DFT results

r2SCAN+rVV10 run on BaCeCuSe2Te (space group Cmcm, #63) finished: Ba 5p electron count per atom (filled states) = 6.0, centre of gravity of the occupied Ba 5p states with respect to the top of the valence band = -13.86 eV, Ce 5d electron count per atom (filled states) = 1.9, Ce 4f electron count per atom (filled states) = 1.3, centre of gravity of the occupied Ce 4f states with respect to the top of the valence band = -0.20 eV, Cu 3d electron count per atom (filled states) = 9.8
r²SCAN run on Ti2Co4Al3 (space group P-3m1) finished: Ti 3d electron count per atom (filled states) = 3.0, mean energy of the filled titanium 3d states measured from the Fermi level = -2.43 eV, Co 3d electron count per atom (filled states) = 7.9, mean energy of the filled cobalt 3d states measured from the Fermi level = -2.45 eV, Al 3p electron count per atom (filled states) = 2.6, mean energy of the filled aluminum 3p states measured from the Fermi level = -3.77 eV
r²SCAN run on GeNi3Y3 (space group C2/m, #12) finished: Ge 4p electron count per atom (filled states) = 3.2, mean energy of the filled germanium 4p states measured from the Fermi level = -3.05 eV
r²SCAN run on Ga6Ni5Sc3 (space group Pmmn, #59) finished: Ga 4p electron count per atom (filled states) = 2.5, mean energy of the filled gallium 4p states measured from the Fermi level = -3.43 eV
r²SCAN run on La2PdSr (space group Cmcm, #63) finished: La 5d electron count per atom (filled states) = 2.3, mean energy of the filled lanthanum 5d states measured from the Fermi level = -1.20 eV, La 4f electron count per atom (filled states) = 0.1, mean energy of the filled lanthanum 4f states measured from the Fermi level = -1.63 eV, Pd 4d electron count per atom (filled states) = 9.3, mean energy of the filled palladium 4d states measured from the Fermi level = -3.33 eV
r2SCAN+U+rVV10 run on CuFHO (space group P21/c, #14) finished: Cu 3d electron count per atom (filled states) = 9.2, centre of gravity of the occupied Cu 3d states with respect to the top of the valence band = -2.98 eV, O 2p electron count per atom (filled states) = 5.1, centre of gravity of the occupied O 2p states with respect to the top of the valence band = -3.79 eV, H 1s electron count per atom (filled states) = 0.3, centre of gravity of the occupied H 1s states with respect to the top of the valence band = -6.63 eV
r²SCAN run on BPd3Pt (space group Immm, #71) finished: Pd 4d electron count per atom (filled states) = 9.3, mean energy of the filled palladium 4d states measured from the Fermi level = -2.71 eV, Pt 5d electron count per atom (filled states) = 8.9, mean energy of the filled platinum 5d states measured from the Fermi level = -3.52 eV, B 2p electron count per atom (filled states) = 2.3, mean energy of the filled boron 2p states measured from the Fermi level = -5.37 eV
r²SCAN run on HfNiAu (space group Cmcm) finished: Hf 5d electron count per atom (filled states) = 3.2, mean energy of the filled hafnium 5d states measured from the Fermi level = -2.89 eV, Ni 3d electron count per atom (filled states) = 8.9, mean energy of the filled nickel 3d states measured from the Fermi level = -1.62 eV, Au 5d electron count per atom (filled states) = 9.5, mean energy of the filled gold 5d states measured from the Fermi level = -5.64 eV
r2SCAN+rVV10 run on AlRbS4Th (space group P21/m, #11) finished: S 3p electron count per atom (filled states) = 4.7, centre of gravity of the occupied S 3p states with respect to the top of the valence band = -1.93 eV
r2SCAN+rVV10 run on C32H32Br2N4Pd (space group P-1, #2) finished: C 2p electron count per atom (filled states) = 2.8, centre of gravity of the occupied C 2p states with respect to the top of the valence band = -4.99 eV, Br 4p electron count per atom (filled states) = 5.5, centre of gravity of the occupied Br 4p states with respect to the top of the valence band = -1.54 eV
r²SCAN run on AsMo2S2 (space group P21/m, #11) finished: S 3p electron count per atom (filled states) = 4.2, mean energy of the filled sulfur 3p states measured from the Fermi level = -4.58 eV
r2SCAN+rVV10 run on MoSTe (space group R3m, #160) finished: S 3p electron count per atom (filled states) = 4.4, centre of gravity of the occupied S 3p states with respect to the top of the valence band = -3.95 eV
r²SCAN run on AuMnPdZn (space group I-4m2, #119) finished: Mn 3d electron count per atom (filled states) = 5.5, mean energy of the filled manganese 3d states measured from the Fermi level = -3.34 eV, Pd 4d electron count per atom (filled states) = 9.5, mean energy of the filled palladium 4d states measured from the Fermi level = -3.37 eV, Au 5d electron count per atom (filled states) = 9.7, mean energy of the filled gold 5d states measured from the Fermi level = -5.39 eV
r2SCAN+U+rVV10 run on AgMn3I8 (space group C2/m) finished: Ag 4d electron count per atom (filled states) = 9.8, mean energy of the filled silver 4d states measured from the Fermi level = -3.54 eV, Mn 3d electron count per atom (filled states) = 5.2, mean energy of the filled manganese 3d states measured from the Fermi level = -4.05 eV, I 5p electron count per atom (filled states) = 5.5, mean energy of the filled iodine 5p states measured from the Fermi level = -2.15 eV
r²SCAN run on B7RhY3 (space group Cmcm, #63) finished: Y 4d electron count per atom (filled states) = 2.0, mean energy of the filled yttrium 4d states measured from the Fermi level = -3.32 eV, Rh 4d electron count per atom (filled states) = 7.9, mean energy of the filled rhodium 4d states measured from the Fermi level = -4.29 eV, B 2p electron count per atom (filled states) = 2.4, mean energy of the filled boron 2p states measured from the Fermi level = -4.25 eV
r2SCAN+U run on CdCoO4Pb (space group Imma, #74) finished: Pb 6s electron count per atom (filled states) = 1.0, centre of gravity of the occupied Pb 6s states with respect to the top of the valence band = -7.50 eV, Pb 6p electron count per atom (filled states) = 0.9, centre of gravity of the occupied Pb 6p states with respect to the top of the valence band = -4.02 eV, Cd 4d electron count per atom (filled states) = 9.9, centre of gravity of the occupied Cd 4d states with respect to the top of the valence band = -7.05 eV
r²SCAN run on CaGa3Sc (space group Cmcm, #63) finished: Sc 3d electron count per atom (filled states) = 1.7, mean energy of the filled scandium 3d states measured from the Fermi level = -1.38 eV, Ga 4s electron count per atom (filled states) = 1.1, mean energy of the filled gallium 4s states measured from the Fermi level = -6.66 eV, Ga 4p electron count per atom (filled states) = 2.6, mean energy of the filled gallium 4p states measured from the Fermi level = -2.40 eV
r²SCAN run on GeHfRh4Zn2 (space group P4/mmm, #123) finished: Ge 4s electron count per atom (filled states) = 1.4, mean energy of the filled germanium 4s states measured from the Fermi level = -10.20 eV, Ge 4p electron count per atom (filled states) = 3.0, mean energy of the filled germanium 4p states measured from the Fermi level = -4.76 eV
r2SCAN+U run on Ba2Cu2CmNbO8 (space group P4/mmm, #123) finished: occupation number n_5f per Cm atom = 7.1, centroid of the occupied Cm 5f PDOS (VBM set to zero) = -1.27 eV, Nb 4d electron count per atom (filled states) = 2.6, centre of gravity of the occupied Nb 4d states with respect to the top of the valence band = -4.93 eV, O 2p electron count per atom (filled states) = 5.1, centre of gravity of the occupied O 2p states with respect to the top of the valence band = -3.16 eV
r²SCAN run on CO5Y2 (space group Cmcm, #63) finished: Y 4d electron count per atom (filled states) = 1.2, centre of gravity of the occupied Y 4d states with respect to the top of the valence band = -2.44 eV, C 2p electron count per atom (filled states) = 1.4, centre of gravity of the occupied C 2p states with respect to the top of the valence band = -6.46 eV, O 2p electron count per atom (filled states) = 4.8, centre of gravity of the occupied O 2p states with respect to the top of the valence band = -2.51 eV
r2SCAN+U run on InMo2O8V (space group P-3m1, #164) finished: In 5s electron count per atom (filled states) = 1.9, centre of gravity of the occupied In 5s states with respect to the top of the valence band = -1.77 eV, In 5p electron count per atom (filled states) = 0.4, centre of gravity of the occupied In 5p states with respect to the top of the valence band = -4.39 eV, V 3d electron count per atom (filled states) = 3.0, centre of gravity of the occupied V 3d states with respect to the top of the valence band = -2.44 eV
r²SCAN run on Au4Ga3Sb3 (space group P3m1) finished: Au 5d electron count per atom (filled states) = 9.6, mean energy of the filled gold 5d states measured from the Fermi level = -5.39 eV, Ga 4s electron count per atom (filled states) = 1.4, mean energy of the filled gallium 4s states measured from the Fermi level = -6.05 eV, Ga 4p electron count per atom (filled states) = 2.0, mean energy of the filled gallium 4p states measured from the Fermi level = -4.13 eV
r2SCAN+U run on Cs2Mo3O(PO4)(P2O7)2 (space group P21/m) finished: Cs 5p electron count per atom (filled states) = 6.0, centre of gravity of the occupied Cs 5p states with respect to the top of the valence band = -7.72 eV, Mo 4d electron count per atom (filled states) = 3.8, centre of gravity of the occupied Mo 4d states with respect to the top of the valence band = -3.75 eV, P 3p electron count per atom (filled states) = 1.1, centre of gravity of the occupied P 3p states with respect to the top of the valence band = -6.90 eV
r²SCAN run on Ga2La3Pd2 (space group Pbcm, #57) finished: La 5d electron count per atom (filled states) = 2.1, mean energy of the filled lanthanum 5d states measured from the Fermi level = -1.94 eV, La 4f electron count per atom (filled states) = 0.2, mean energy of the filled lanthanum 4f states measured from the Fermi level = -1.55 eV, Pd 4d electron count per atom (filled states) = 9.2, mean energy of the filled palladium 4d states measured from the Fermi level = -3.43 eV